Computed values

- native-oxide model for ruthenium consisting of a disordered RuO₂ layer on Ru(0001) with 3.8 OH per square nanometre, pentakis(dimethylamido)tantalum adsorbed, 1.57 nm² cell, gas at 10 Pa: transition-state theory on optB88-vdW//r²SCAN+rVV10 (remark: not checked against measurements; its electronic state is in doubt; one patch of a glass that a learned potential made) log10 of the equilibrium fractional coverage by the intact molecule at 250 °C, ignoring reactions 0.0
- W (110), bare, HfCl4 adsorbed on a full inhibitor layer of 1,2-ethanedithiol (bound by ethanedithiol → C2H5S2* + ½ H2; 3.4 per nm²), less one molecule per cell,, 1.48 nm² cell, gas at 10 Pa: transition-state theory on rev-vdW-DF2//r²SCAN+rVV10 (remark: not checked against measurements; with estimated vibrations) log10 of the equilibrium fractional coverage by the intact molecule at 250 °C, ignoring reactions 0.0
- bare Cu(110), RuO4 adsorbed, 1.08 nm² cell, gas at 10 Pa: transition-state theory on rev-vdW-DF2//r²SCAN+rVV10 (remark: this method missed its lab check on desorption) log10 of the equilibrium fractional coverage by the intact molecule at 250 °C, ignoring reactions 0.0
- Ru(0001) surface covered by a quarter monolayer of oxygen on hcp sites in a (2×2) pattern, MoO2Cl2 adsorbed on a full inhibitor layer of aniline (bound by aniline → C6H6N* + ½ H2; 4.0 per nm²), 1.76 nm² cell, gas at 10 Pa: transition-state theory on rev-vdW-DF2//r²SCAN+rVV10 (remark: not checked against measurements; with estimated vibrations) log10 of the equilibrium fractional coverage by the intact molecule at 400 °C, ignoring reactions -9.1